Q: What does scalar-relativistic LDA give for an isolated pair of neutral Ne and V atoms (lowest electronic state found, head-on collision, by centre-of-mass energy) (remark: not checked against measurements)?
A: The distance of closest approach at 1 eV is 1.742 Å, the distance of closest approach at 3 eV is 1.555 Å, the distance of closest approach at 10 eV is 1.321 Å, the distance of closest approach at 30 eV is 1.088 Å, the distance of closest approach at 100 eV is 0.804 Å and the distance of closest approach at 300 eV is 0.585 Å.

Q: What does scalar-relativistic PBE0 give for a single gas-phase pair of neutral N and Ne atoms (head-on impact, CM-frame energies, lowest electronic state obtained) (remark: not checked against measurements)?
A: The distance of closest approach at 1000 eV is 0.2639 Å and the distance of closest approach at 3000 eV is 0.1446 Å.

Task: estimate the scalar-relativistic Hartree-Fock result for a single gas-phase pair of neutral Rb and Mo atoms (head-on impact, CM-frame energies, lowest electronic state obtained) (remark: not checked against measurements).
Answer: distance of closest approach at 1000 eV 0.647 Å and distance of closest approach at 3000 eV 0.4638 Å

Q: What does scalar-relativistic ωB97M-V give for a single gas-phase pair of neutral S and Hf atoms (head-on impact, CM-frame energies, lowest electronic state obtained) (remark: not checked against measurements)?
A: The distance of closest approach at 1000 eV is 0.575 Å and the distance of closest approach at 3000 eV is 0.4065 Å.

Q: What does scalar-relativistic ωB97M-V give for an isolated pair of neutral O and Hf atoms (lowest electronic state found, head-on collision, by centre-of-mass energy) (remark: not checked against measurements)?
A: The distance of closest approach at 300 eV is 0.672 Å, the distance of closest approach at 1000 eV is 0.4735 Å and the distance of closest approach at 3000 eV is 0.322 Å.

Q: What does scalar-relativistic MP2 give for a single gas-phase pair of neutral B and Se atoms (head-on impact, CM-frame energies, lowest electronic state obtained) (remark: not checked against measurements)?
A: The distance of closest approach at 1 eV is 1.320 Å, the distance of closest approach at 3 eV is 1.276 Å, the distance of closest approach at 10 eV is 1.170 Å, the distance of closest approach at 30 eV is 1.004 Å, the distance of closest approach at 100 eV is 0.755 Å and the distance of closest approach at 300 eV is 0.540 Å.

Q: What does scalar-relativistic CCSD(T) give for a single gas-phase pair of neutral Ni and Ba atoms (head-on impact, CM-frame energies, lowest electronic state obtained) (remark: not checked against measurements)?
A: The distance of closest approach at 1 eV is 1.794 Å, the distance of closest approach at 3 eV is 1.700 Å, the distance of closest approach at 10 eV is 1.532 Å, the distance of closest approach at 30 eV is 1.328 Å, the distance of closest approach at 100 eV is 1.082 Å and the distance of closest approach at 300 eV is 0.866 Å.

Task: estimate the scalar-relativistic CCSD(T) result for a single gas-phase pair of neutral Fe and Nb atoms (head-on impact, CM-frame energies, lowest electronic state obtained) (remark: not checked against measurements).
Answer: distance of closest approach at 100 eV 0.988 Å, distance of closest approach at 300 eV 0.793 Å, distance of closest approach at 1000 eV 0.594 Å and distance of closest approach at 3000 eV 0.4132 Å

Task: estimate the scalar-relativistic ωB97M-V result for a single gas-phase pair of neutral Zn and Sn atoms (head-on impact, CM-frame energies, lowest electronic state obtained) (remark: not checked against measurements).
Answer: distance of closest approach at 1000 eV 0.631 Å and distance of closest approach at 3000 eV 0.4554 Å

Q: What does scalar-relativistic ωB97M-V give for a single gas-phase pair of neutral S and Pd atoms (head-on impact, CM-frame energies, lowest electronic state obtained) (remark: not checked against measurements)?
A: The distance of closest approach at 1 eV is 1.676 Å, the distance of closest approach at 3 eV is 1.601 Å, the distance of closest approach at 10 eV is 1.447 Å, the distance of closest approach at 30 eV is 1.247 Å, the distance of closest approach at 100 eV is 1.004 Å and the distance of closest approach at 300 eV is 0.790 Å.

Task: estimate the scalar-relativistic LDA result for a single gas-phase pair of neutral Xe and Ba atoms (head-on impact, CM-frame energies, lowest electronic state obtained) (remark: not checked against measurements).
Answer: distance of closest approach at 1 eV 2.755 Å, distance of closest approach at 3 eV 2.450 Å, distance of closest approach at 10 eV 2.095 Å, distance of closest approach at 30 eV 1.758 Å, distance of closest approach at 100 eV 1.372 Å and distance of closest approach at 300 eV 1.041 Å

Task: estimate the scalar-relativistic Hartree-Fock result for an isolated pair of neutral Na and Mo atoms (lowest electronic state found, head-on collision, by centre-of-mass energy) (remark: not checked against measurements).
Answer: distance of closest approach at 1 eV 2.369 Å, distance of closest approach at 3 eV 1.998 Å, distance of closest approach at 10 eV 1.603 Å, distance of closest approach at 30 eV 1.293 Å, distance of closest approach at 100 eV 0.968 Å and distance of closest approach at 300 eV 0.702 Å